{"formula": "bare a-Al2O3 surface", "case": "surface O atom (bonded to 3 Al; 3.2 Å below the adsorbate-free surface's top heavy atom) beside reacted EtOH (split into C2H5O (on Al) and H (on O)), 0.90 nm⁻² coverage", "xc": "r2SCAN+rVV10", "remark": "one small patch, and a learned potential made the glass; other products may be lower", "shortest O-Al bond distance [Å]": 1.80, "maximum bond distance r_max(O–Al) [Å]": 1.96}